monoclinic At6H3LaSc2 in Cm, at the lattice parameters of LaSc2F3At6
functional: r2SCAN+D3(BJ)
remark: without LO-TO splitting
highest zone-center phonon: 878 cm-1

CrB-type BTa, +4.5% [100]/[010] shear strain
functional: DFT (r2SCAN)
remark: without LO-TO splitting
highest zone-center phonon: 609 cm-1

hexagonal Ni5Ta in P-62m, under uniaxial strain of -1.5% in the [0001] direction
functional: MACE-MPA-0 (machine-learned potential)
remark: without LO-TO splitting
highest zone-center phonon: 273 cm-1

BaAuSn in Imm2
functional: DFT (PBEsol)
remark: without LO-TO splitting
highest zone-center phonon: 139 cm-1

rhombohedral AlAs5Ga2In2 in R3m, at the lattice parameters of Ga2AlIn2Sb5
functional: PET-OMat-S (machine-learned potential)
remark: without LO-TO splitting
highest zone-center phonon: 274 cm-1

Pt3Cd in Pm-3m, on the lattice of Pt3In
functional: AM05
remark: without LO-TO splitting
highest zone-center phonon: 192 cm-1

tetragonal Al5HfTaTi in P4/mmm
functional: hybrid DFT (HSE06)
remark: without LO-TO splitting
highest zone-center phonon: 313 cm-1

LaYSeP in R3m
functional: hybrid DFT (HSE06)
remark: without LO-TO splitting
highest zone-center phonon: 293 cm-1

orthorhombic BaCu2HfS4 in I222
functional: DFT (PBEsol)
remark: without LO-TO splitting
highest zone-center phonon: 367 cm-1

tetragonal As4BeMgSi2 in I-42m, at the lattice parameters of BeMgGe2As4
functional: BEEF-vdW
remark: without LO-TO splitting
highest zone-center phonon: 456 cm-1

rhombohedral CGeZr2 in R-3m
functional: PET-MAD-S 1.6 (machine-learned potential)
remark: without LO-TO splitting
highest zone-center phonon: 573 cm-1

monoclinic BaBr2CdO2Pb in Cm
functional: SevenNet-l3i5 (machine-learned potential)
remark: without LO-TO splitting
highest zone-center phonon: 476 cm-1